DFT results

r2SCAN+U gives MnGeO₃ [Pnna] a heat of formation of -1.94 eV/atom.